First-principles data

MACE-MPA-0 (machine-learned potential) predicts that Sc$_4$Pd$_3$Zn in P4/mmm, tetragonal has a formation energy of -0.8 eV per atom.